Hf3 S4(001) slab [C2/m, no. 12], film thickness 11.2 Å by GGA-PBEsol => density of states within about 0.2 eV of the Fermi level 0.463 states/eV per atom